{"formula": "one He atom on free-standing pristine monolayer 1H-MoSe2", "case": "in its well within the opening", "xc": "HSE06-D3(BJ) on r2SCAN+rVV10 geometries", "size of the largest atomic moment that opposes the main one (in its PAW sphere) [μB]": 0.88, "size of the largest atomic moment (in its PAW sphere) [μB]": 0.88, "calculated gap between the filled and empty levels at Γ (in a periodic sheet of 81 atoms) [eV]": 1.56}